Ca3PBr3 in Pm-3m
functional: r2SCAN+D3(BJ)-ATM
direction-averaged hole mass mh (harmonic mean): 0.444 m0

Na2In3Cl5 in C2/m
functional: r2SCAN+SOC
direction-averaged hole mass mh (harmonic mean): 0.769 m0

RbCdInCl6 in P312
functional: r2SCAN+D3(BJ)-ATM
remark: doubtful
direction-averaged hole mass mh (harmonic mean): 6.851 m0

Lu3InC2F4 in Cm
functional: DFT-PBEsol
remark: doubtful
direction-averaged hole mass mh (harmonic mean): 0.670 m0

CdTl2Cl2 in I4/mmm
functional: DFT (LDA)
direction-averaged hole mass mh (harmonic mean): 0.616 m0

BaSrCa3O5 in Cm
functional: DFT-r2SCAN
remark: doubtful
direction-averaged hole mass mh (harmonic mean): 0.949 m0

ScIn4GaN6 in C2/m
functional: DFT-r2SCAN
direction-averaged hole mass mh (harmonic mean): 0.641 m0

CdZn3O4 in P-4m2
functional: TASK
direction-averaged hole mass mh (harmonic mean): 0.605 m0